Computed values

In4AlAsP4 [R3m, no. 160] by GGA-PBEsol => elastic modulus C13 38.37 GPa, elastic modulus C33 128.2 GPa, elastic modulus C44 28.55 GPa, Poisson's ratio from the Hill-averaged bulk and shear moduli 0.291, theoretical Vickers hardness (Hv, empirical model) 4.962 GPa, longitudinal wave speed cL in a polycrystal 4.934 km/s
α-NaFeO2-type SrHfN2 by GGA-PBEsol => arithmetic mean of the Voigt and Reuss shear moduli 123.7 GPa, Hill Young's modulus EH 298.7 GPa, elastic modulus C11 342.4 GPa, elastic modulus C12 83.88 GPa, elastic modulus C13 78.81 GPa
KLiZnO2 [P3m1] by GGA-PBEsol => average volume per atom 12.5 Å^3/atom
TaNbPt4Al6 [I4/mmm, no. 139] by GGA-PBEsol => elastic modulus C33 176.8 GPa, elastic modulus C44 89.35 GPa, Poisson's ratio from the Hill-averaged bulk and shear moduli 0.350, longitudinal wave speed cL in a polycrystal 4.657 km/s, S-wave velocity of the polycrystalline material 2.235 km/s, Debye temperature from elastic wave velocities 302.8 K